First-principles data

At the r2SCAN meta-GGA level, NiMg₄SiH₄ (Pmm2) shows a formation energy of -0.3 eV per atom. According to DFT (PBE), BaGeOS₂ (P2₁2₁2₁) has a formation energy of -1.6 eV per atom. According to DFT (PBE), NdAlO3 (R-3c) has a formation energy of -3.2 eV per atom. Experimentally, it has a formation enthalpy of -1794.1 kJ/mol (perovskite, 298 K). At the DFT (PBE) level, Ba₂O (Ibam) shows a formation energy of -1.7 eV per atom. At the r²SCANh level, Li₂NaAs (Fm3̄m) shows a formation energy of -0.7 eV per atom. At the r²SCAN+U level, Ni₂Fr₇Cl₁₁ (C2/m) shows a formation energy of -1.8 eV per atom. At the r²SCAN+rVV10 level, PtMn₂S₃Cl₂ (P3̄m1) shows a formation energy of -1.1 eV per atom. At the r2SCAN meta-GGA level, Cu2GeS3 (P31) shows a formation energy of -0.4 eV per atom. As measured, Cu2GeS3 (Cc) has a formation enthalpy of -213.7 kJ/mol (298 K, EMF). At the r2SCAN meta-GGA level, dipotassium tetrafluorozincate (Fd3̄m) shows a formation energy of -2.8 eV per atom. At the r2SCAN meta-GGA level, Lu2O3 (R-3) shows a formation energy of -3.8 eV per atom. When Lu2O3 (C-type, Ia-3) is measured, the formation enthalpy is -1878 kJ/mol, or -3.893 eV/atom. At the DFT (PBE) level, BiCd₂O₆As (Cmc2₁) shows a formation energy of -1.2 eV per atom. According to r2SCAN meta-GGA, epsilon-niobium(III) nitride (P6₃/mmc) has a formation energy of -1.1 eV per atom. Experiment gives NbN (phase not stated) a formation enthalpy of -59 kcal/mol (298 K).